Calculated properties

Calculations on lithium hydroselenide (LiHSe) (space group Cc) (uniaxially strained by +0.8% along [001]) with DFT-HSE06 yield a calculated band gap of 3.86 eV.
Calculations on La3K3S3Te2Se (space group Cm) with SCAN0 yield a calculated band gap of 3.54 eV.
With HSEsol, we obtain for ordered Ge0.5Si1.5C3 (space group Cm) (pressurized to 10 GPa) a calculated band gap of 0.00 eV.
With DFT (LDA), we obtain for AlIn2N3 (space group P-3m1) a calculated band gap of 1.17 eV.